DFT results

Formula  Symmetry  Method  Result
Y2ScPt2In3  Amm2  r²SCAN  single-crystal elastic constant C44 34.5 GPa; single-crystal elastic constant C55 51.2 GPa; single-crystal elastic constant C66 53.9 GPa
CoPt6Zn  P4/mmm  r²SCAN  single-crystal elastic constant C11 323 GPa; single-crystal elastic constant C12 202 GPa; single-crystal elastic constant C13 200 GPa; single-crystal elastic constant C33 320 GPa; single-crystal elastic constant C44 99.6 GPa; single-crystal elastic constant C66 104 GPa
Ta3Nb4Au2  C2/m  r²SCAN  single-crystal elastic constant C11 282 GPa; single-crystal elastic constant C12 171 GPa; single-crystal elastic constant C13 129 GPa; single-crystal elastic constant C22 250 GPa; single-crystal elastic constant C23 170 GPa; single-crystal elastic constant C33 271 GPa
Ca3Rh4Sn2  C2/m  r²SCAN  single-crystal elastic constant C11 80.9 GPa; single-crystal elastic constant C12 51.8 GPa; single-crystal elastic constant C13 54.5 GPa; single-crystal elastic constant C22 160 GPa; single-crystal elastic constant C23 76.5 GPa; single-crystal elastic constant C33 132 GPa